r2SCAN+rVV10+SOC run on rhombohedral Ba2PdCuAl6 (space group R-3m) finished: electronic DOS in a window of about ±0.2 eV centered on the Fermi energy = 0.268 states/eV per atom
TM run on rhombohedral Mo2Ru4AgAl (space group R-3m), -2.4% uniaxial deformation along [0001] finished: electronic DOS in a window of about ±0.2 eV centered on the Fermi energy = 0.326 states/eV per atom, E(ε) − E(0) = 9.214 meV atom⁻¹, longitudinal stress in uniaxial tension (+) or compression (−) = -8.716 GPa
WC run on tetragonal Ti4MoCu3 (space group P4mm) finished: electronic DOS in a window of about ±0.2 eV centered on the Fermi energy = 0.879 states/eV per atom
r2SCAN+SOC run on tetragonal Zr2TiAg (space group P4_2/mmc) finished: electronic DOS in a window of about ±0.2 eV centered on the Fermi energy = 1.232 states/eV per atom
rev-vdW-DF2 run on trigonal Ga3NAs2 (space group P3m1), -1.2% equibiaxial strain in (10-10) finished: electronic DOS in a window of about ±0.2 eV centered on the Fermi energy = 0.088 states/eV per atom
HSE06 run on tetragonal CdY2Ag (space group P4/mmm), -2.4% equibiaxial strain in (001) finished: electronic DOS in a window of about ±0.2 eV centered on the Fermi energy = 0.679 states/eV per atom, avg. Fermi velocity vF = 4.674 10⁵ m/s, E(ε) − E(0) = 8.646 meV atom⁻¹, mean biaxial stress (tension positive) = -1.114 GPa
HSE06 run on orthorhombic TaNb3Mo4 (space group Pmmm) (remark: doubtful) finished: electronic DOS in a window of about ±0.2 eV centered on the Fermi energy = 0.514 states/eV per atom
HSE06 run on tetragonal ZrRhAg2 (space group I4/mmm) finished: electronic DOS in a window of about ±0.2 eV centered on the Fermi energy = 0.214 states/eV per atom, avg. Fermi velocity vF = 7.602 10⁵ m/s
GGA-PBEsol run on rhombohedral Sn2Si3 (space group R3m) finished: electronic DOS in a window of about ±0.2 eV centered on the Fermi energy = 0.038 states/eV per atom
HSE06 run on orthorhombic IrAl5 (space group Pmmm) finished: electronic DOS in a window of about ±0.2 eV centered on the Fermi energy = 0.325 states/eV per atom
r²SCAN run on orthorhombic RuB2 (space group Pmmn), [001], [100] shear strain component = +0.75% finished: electronic DOS in a window of about ±0.2 eV centered on the Fermi energy = 0.191 states/eV per atom, E(ε) − E(0) = 0.177 meV atom⁻¹, stress in shear = 0.842 GPa
TM run on AlB2-type ScB2 (space group P6/mmm) finished: electronic DOS in a window of about ±0.2 eV centered on the Fermi energy = 0.301 states/eV per atom, avg. Fermi velocity vF = 6.178 10⁵ m/s
LDA+SOC run on D022 MoNi3 (space group I4/mmm) finished: electronic DOS in a window of about ±0.2 eV centered on the Fermi energy = 0.759 states/eV per atom
HSE06 run on cubic PtAg3 (space group Pm-3m), +1% uniaxial deformation along [001] finished: electronic DOS in a window of about ±0.2 eV centered on the Fermi energy = 0.254 states/eV per atom, avg. Fermi velocity vF = 11.03 10⁵ m/s, E(ε) − E(0) = 0.213 meV atom⁻¹, longitudinal stress in uniaxial tension (+) or compression (−) = 0.570 GPa
HSEsol run on Cu3AsSe4 (space group P-43m) finished: electronic DOS in a window of about ±0.2 eV centered on the Fermi energy = 0.142 states/eV per atom, shear modulus (VRH average) = 27.53 GPa, E_VRH = 73.48 GPa, elastic stiffness c11 = 96.51 GPa, elastic stiffness c12 = 62.75 GPa, elastic stiffness c44 = 38.21 GPa [observed: Cu3AsSe4 (I-42m): shear modulus 25.2 GPa (298 K, ultrasound), Young's modulus 70 GPa (298 K)]
rMS-RPBEl run on cubic TiRhCuGa (space group F-43m), +2.4% equibiaxial strain in (111) finished: electronic DOS in a window of about ±0.2 eV centered on the Fermi energy = 0.755 states/eV per atom, avg. Fermi velocity vF = 3.064 10⁵ m/s, E(ε) − E(0) = 13.82 meV atom⁻¹, mean biaxial stress (tension positive) = 6.771 GPa
MS1 run on AgSF6 (space group Fm-3m) finished: electronic DOS in a window of about ±0.2 eV centered on the Fermi energy = 0.168 states/eV per atom
vdW-DF-cx run on rhombohedral VMo6 (space group R-3m) finished: electronic DOS in a window of about ±0.2 eV centered on the Fermi energy = 0.529 states/eV per atom
LDA (VWN) run on trigonal In2AlNAs2 (space group P3m1) finished: electronic DOS in a window of about ±0.2 eV centered on the Fermi energy = 0.119 states/eV per atom
HSE06 run on tetragonal NbMoIr2Al4 (space group P-4m2) finished: electronic DOS in a window of about ±0.2 eV centered on the Fermi energy = 0.254 states/eV per atom
r2SCAN+rVV10 run on orthorhombic LaCo2B2 (space group Fddd) (remark: doubtful: the average over energy may be far from the value at the Fermi level itself, and can even change the other way) finished: electronic DOS in a window of about ±0.2 eV centered on the Fermi energy = 0.435 states/eV per atom
HSE06 run on orthorhombic La4NiAl3 (space group Pmm2), keeping the La4NiGa3 lattice finished: electronic DOS in a window of about ±0.2 eV centered on the Fermi energy = 0.731 states/eV per atom
HSE06 run on monoclinic VNi (space group P2_1/m), +1.6% [010] uniaxial strain, lateral dimensions fixed finished: electronic DOS in a window of about ±0.2 eV centered on the Fermi energy = 0.810 states/eV per atom, avg. Fermi velocity vF = 3.613 10⁵ m/s, E(ε) − E(0) = 3.734 meV atom⁻¹, longitudinal stress in uniaxial tension (+) or compression (−) = 6.133 GPa
LDA run on cubic CaIn3 (space group Pm-3m) finished: electronic DOS in a window of about ±0.2 eV centered on the Fermi energy = 0.449 states/eV per atom, avg. Fermi velocity vF = 9.577 10⁵ m/s, shear modulus (VRH average) = 27.13 GPa, E_VRH = 68.66 GPa, elastic stiffness c11 = 79.35 GPa, elastic stiffness c12 = 33.50 GPa
r2SCAN+D3(BJ) run on NbRu7 (space group P-6m2) finished: electronic DOS in a window of about ±0.2 eV centered on the Fermi energy = 0.828 states/eV per atom
rev-vdW-DF2 run on B20 PtAl finished: electronic DOS in a window of about ±0.2 eV centered on the Fermi energy = 0.218 states/eV per atom
HSE12 run on Cu3Au-type TaIr3, under 2 GPa pressure finished: electronic DOS in a window of about ±0.2 eV centered on the Fermi energy = 0.190 states/eV per atom, avg. Fermi velocity vF = 9.095 10⁵ m/s
HISS run on tetragonal NiGe2 (space group I4/mcm) finished: electronic DOS in a window of about ±0.2 eV centered on the Fermi energy = 0.298 states/eV per atom
r2SCAN+rVV10 run on tetragonal WPtNi2 (space group I-4m2) finished: electronic DOS in a window of about ±0.2 eV centered on the Fermi energy = 0.616 states/eV per atom, avg. Fermi velocity vF = 3.355 10⁵ m/s, Drude plasma energy ħω_p averaged over directions = 4.080 eV, ab-plane unscreened plasma frequency = 4.702 eV, unscreened plasma frequency along c = 2.389 eV, directionally averaged resistivity–mean free path product = 11.59 10⁻¹⁶ Ω m²
GGA-PBEsol run on tetragonal NbPb2CGe2 (space group I-4m2) finished: electronic DOS in a window of about ±0.2 eV centered on the Fermi energy = 0.526 states/eV per atom
HSE06 run on Hf2RhAl3 (space group R-3m) finished: electronic DOS in a window of about ±0.2 eV centered on the Fermi energy = 0.526 states/eV per atom
OFR2 run on tetragonal BaAgO2 (space group P4/mmm) finished: electronic DOS in a window of about ±0.2 eV centered on the Fermi energy = 0.158 states/eV per atom, avg. Fermi velocity vF = 8.276 10⁵ m/s